| compound | symmetry | system | method | remark | result |
|---|---|---|---|---|---|
| In4Al3P3As4 | R3m | at 4.5 GPa | r2SCAN | - | length of lattice vector a 4.043 Å; lattice parameter c 69.55 Å; ρ_calc 4.721 g/cm³; mean NN distance 2.434 Å; mean distance d_avg of the 4 nearest atoms from the Al site 2.422 Å |
| Br4Si | C2/c | - | mBEEF | - | energy at which optical absorption first reaches 10 per micrometre 5.668 eV; reflectivity at 589 nm 7.191 %; index of refraction at 589 nm 1.733; extinction coefficient at 589 nm 0.000; index of refraction at 193 nm 2.193; extinction coefficient at 193 nm 0.198 |
| Sn4N2TeSe | P-6m2 | - | MS1 | - | E_f 0.36 eV atom⁻¹ |
| Co2FeNi | P4/mmm | - | MACE-MPA-0 (machine-learned potential) | - | lowest optical-branch frequency at the BZ center (negative for an imaginary mode) 153.3 cm⁻¹ |
| orthorhombic LaO4Ta | - | +1.5% strain applied along the [100] axis | HSE06 | - | calculated electronic band gap 4.71 eV |
| CoCrPt2 | P4/mmm | (001)-plane biaxial strain: +4.5% | PBEsol | doubtful | net magnetization 0.28 Bohr magnetons per atom |
| FeMn2Sn | P4/mmm | - | r2SCAN | - | N(E) within ~0.2 eV of EF 0.630 states/eV per atom; mean Fermi velocity ⟨vF⟩ 4.506 10⁵ m/s; spin polarization around the Fermi energy -37.63 %; maximum site-projected spin moment 3.689 μ_B |
| cubic Br6K2Te | - | [001] axis strained by -3%, remaining dimensions unchanged | r2SCAN | - | average electron effective mass 0.37 m_e |
| AuBa2P | R3m | - | LC-ωPBE+SOC | - | calculated electronic band gap 5.24 eV |
| Mg2Y3 | P4/mmm | - | LDA | doubtful | index of refraction at 193 nm 1.190 |
| GaN3ScY | Imm2 | pressurized to 2.5 GPa | r2SCAN | - | average electron effective mass 0.38 m_e |
| GeIn2S4 | C2/m | - | PBEsol | - | average electron effective mass 0.22 m_e |